| formula | system | functional | remark | ETS relative to the separated reactants [eV] | Ea from the adsorbed state [eV] | change in transition-state energy due to the inhibitor (inhibited − uninhibited, most favorable site on each) [eV] |
|---|---|---|---|---|---|---|
| amorphous SiO2 film surface with an areal OH density of 4.1/nm² | reaction Ru(tmm)(CO)3 → Ru(tmm)(CO)2* + CO (Ru(tmm)(CO)3 = tricarbonyl(trimethylenemethane)ruthenium) at a full inhibitor layer of methanesulfonic acid (bound by MeSO3H + OH* → CH3SO3* + H2O; 3.4 per nm²), less one molecule per cell,, A = 1.45 nm² per cell | ωB97M-V//r2SCAN+rVV10 | not checked against measurements; one patch of a glass that a learned potential made; the slab has a lower form | 0.86 | 1.72 | 0.02 |